Calculated properties

Formula & Symmetry & Case & Theory & Remark & Result \\
\hline
Sc$_2$PbHfO$_6$ & P4/mmm & - & PBE & - & energy of formation -2.47 eV per atom \\
tin monoarsenide & Fm-3m & lattice parameters set to SnSb values & LDA & - & bulk modulus 28 GPa \\
Pt2Ir2SiGe3 & Pm & - & r2SCAN & doubtful: it includes the strain energy of another functional's geometry & energy of formation -0.53 eV per atom \\
SrMnPb$_2$ & P4/nmm & - & PET-OMat-S (machine-learned potential) & - & volume 31.1 Å³ per atom \\
MgZn$_3$Se$_4$ & P3m1 & +3% isotropic strain within the (0001) plane & PBE & - & lattice constant a 4.213 Å; lattice constant c 13.18 Å; density 4.394 g/cm³; mean distance to the nearest neighbour 2.506 Å; shortest distance from Se to its first shell of neighbours 2.483 Å; longest distance from Se to its first shell of neighbours 2.604 Å \\
GeSi$_5$N$_8$ & Pm & -1% isotropic strain within the (010) plane & PBEsol & - & calculated smallest direct gap 4.135 eV \\
MnCoSb$_2$As$_2$ & Pm & pressurized to 8 GPa & PBE & - & lattice constant a 5.486 Å; lattice constant b 3.020 Å; lattice constant c 6.168 Å; density 8.243 g/cm³; mean distance to the nearest neighbour 2.406 Å; shortest distance from Mn to its first shell of neighbours 2.361 Å \\
Ba2BiTaO6 & P21/c & - & LAK & doubtful: it includes the strain energy of another functional's geometry & energy of formation -2.70 eV per atom \\